DFT results

Task: estimate the r²SCAN+U result for orthorhombic NiMnI4 (Imma).
Answer: maximum atomic magnetic moment μ_max 4.62 μB, μ_0M_s 0.00 T and energy of the lowest non-ferromagnetic order relative to the ferromagnetic state -5 meV per magnetic atom

Q: What does r²SCAN+U give for rhombohedral PbMoF6 (R-3) (remark: the magnetic order is undecided)?
A: The maximum atomic magnetic moment μ_max is 1.12 μB, the μ_0M_s is 0.17 T and the energy of the lowest non-ferromagnetic order relative to the ferromagnetic state is 0.0 meV per magnetic atom.

Q: What does r²SCAN give for tetragonal LiCu2F6 (P4_2/mnm)?
A: The crystal density is 4.37 g/cc and the cohesive energy is 3.72 eV atom⁻¹.

Task: estimate the r²SCAN+rVV10 result for tetragonal Bi2Th3O8I2 (I4mm).
Answer: crystal density 8.81 g/cc, decomposition energy ΔEd (compound minus competing phases) 114 meV/atom and cohesive energy 6.20 eV atom⁻¹

Task: estimate the r²SCAN result for tetragonal RbKIF2 (I4/mmm).
Answer: crystal density 3.75 g/cc, decomposition energy ΔEd (compound minus competing phases) 37 meV/atom and cohesive energy 3.22 eV atom⁻¹

Task: estimate the PBE against the same mixture result for tetragonal Li5Nd3C2 (P4/mmm) (compare: mixture).
Answer: PBE energy relative to the mixture of competing phases 27 meV/atom

Q: What does r²SCAN+rVV10 give for Na-ordered P2-NaCo2O4 (Pmmn)?
A: The bulk modulus B0 is 108 GPa.

Measurements on NaH2PO4 (P21/c) find a density of 2.36 g/cm³.
Task: estimate the r²SCAN+rVV10 result for monoclinic NaH2PO4 (Cc).
Answer: crystal density 2.58 g/cc, decomposition energy ΔEd (compound minus competing phases) -6 meV/atom and cohesive energy 4.55 eV atom⁻¹

Q: What does r²SCAN+U give for orthorhombic FeAmO3 (Pnma)?
A: The maximum atomic magnetic moment μ_max is 5.43 μB, the μ_0M_s is 1.18 T and the energy of the lowest non-ferromagnetic order relative to the ferromagnetic state is -147 meV per magnetic atom.

Task: estimate the vdW-DF-cx result for trigonal PoSe2 (P-3m1).
Answer: crystal density 7.22 g/cc and decomposition energy ΔEd (compound minus competing phases) -67 meV/atom

Q: What does r²SCAN give for orthorhombic U2PN5 (Cmc2_1) (remark: the crystal is unstable)?
A: The exothermicity of the reaction with ice is 2.22 eV per molecule.

Task: estimate the r²SCAN+rVV10 result for Tl4TeO5 (P-1).
Answer: ΔEf -1.0 eV atom⁻¹

Task: estimate the r²SCAN+rVV10 result for orthorhombic Bi2AuO2I3 (Cmme).
Answer: atomic volume 26 Å^3/atom

Task: estimate the PBE result for KAl2S2I3 (P-1) (no spin).
Answer: atomic volume 46 Å^3/atom

Task: estimate the HSE06 result for monoclinic V3O5(OH) (Cm).
Answer: ΔEf -2.4 eV atom⁻¹

In the lab, CrPt (CuAu (L1_0) type, P4/mmm) shows an ordered moment of 2.24 μB (for Cr, 298 K, neutron diffraction).
Q: What does PBE give for L10 CrPt (P4/mmm)?
A: The maximum atomic magnetic moment μ_max is 2.66 μB and the μ_0M_s is 1.19 T.